DFT results

Calculations on Cu(substrate)/Ni$_3$/Co$_1$/Re$_1$/Zn$_1$ strained by +2% with Quantum ESPRESSO (ultrasoft) yield a WF of 4.81 eV and a capping-layer work of separation W$_{sep}$ of 5.83 J/m^2.

Calculations on Ac2 Lu1 Mg1 (space group Fm-3m) with DFT (r2SCAN) yield a volume of 35.7 A^3/atom.